{"formula": "tetragonal Ca1 N2 Sn1", "sg": "I41/amd", "case": "non-spin-polarized", "xc": "r²SCAN", "crystal density [g cm⁻³]": 5.81, "cohesive energy E_c [eV per atom]": 4.24}
{"formula": "Cs2Pd3Se5", "sg": "P-6m2", "xc": "HSEsol", "theoretical min. direct gap [eV]": 1.31, "crystal density [g cm⁻³]": 5.51, "signed distance to the hull of all other phases (positive above) [meV atom⁻¹]": 75}